Computed values

Q: What does RPBE on r²SCAN+rVV10 geometries give for a short-circuited W(110)/Hf₀.₅Zr₀.₅O₂(001)/W(110) capacitor with a polar Pca2_1 film (8 cation planes thick, ordered alloy, bcc W strained to fit the film, abrupt single-domain model, polarization counted from cubic fluorite, with 1/2 O removed for each outermost cation at its top interface, polarized away from the top interface) (remark: not checked against measurements)?
A: The n-type Schottky barrier shift at the top interface with respect to the stoichiometric case is 0.00 eV.